With r²SCAN, we obtain for Ba2AuIn5 (space group Cmcm) a ΔE_f of -0.58 eV atom⁻¹. With r²SCAN, we obtain for BiLa3K4O8 (space group R-3m) an abs(C_Q) for Bi of 11.0 MHz and a highest zero-field quadrupole resonance frequency of the Bi nuclei of 1.83 MHz. Calculations on PdMnAs (space group P-62m) with r²SCAN yield a shear modulus of 18.0 GPa, a Young's modulus E of 51.4 GPa, a Poisson's ratio (μ) of 0.43, a volumetric mass density of 8.10 g/cm3, a bulk modulus of 118 GPa and a universal elastic anisotropy index of 0.68. Calculations on Ni2Pd6Zn (space group Fmmm) with r²SCAN yield an abs(C_Q) for Zn of 2.87 MHz and a highest zero-field quadrupole resonance frequency of the Zn nuclei of 0.861 MHz.